Compound  Case  Method  Remark  Result
gas-phase reaction AlH3(NH3) → AlH3 + NH3  -  ωB97M-V//PBE0-D3(BJ)  this method missed its lab check  BDE at 298 K 112.7 kJ mol⁻¹; reaction free energy at 298 K and 1 bar 74 kJ mol⁻¹; reaction free energy at 500 K and 1 bar 48 kJ mol⁻¹; reaction free energy at 700 K and 1 bar 22 kJ mol⁻¹
gas-phase reaction InMe2(dmp) → InMe2 + dmp  dmp: 3-dimethylaminopropyl  ωB97M(2)//PBE0-D3(BJ)  not checked against measurements  BDE at 298 K 329.0 kJ mol⁻¹
the gas-phase reaction B(tBu)Cl2 → BCl2 + tBu  -  PBE0-D3(BJ)  not checked against measurements  BDE at 298 K 380.9 kJ mol⁻¹; entropy change of the reaction at 298 K and 1 bar 192 J/(mol K)
gas-phase reaction W(O)Et4 → W(O)Et3 + Et  -  ωB97M(2)//PBE0-D3(BJ)  -  BDE at 298 K 193.1 kJ mol⁻¹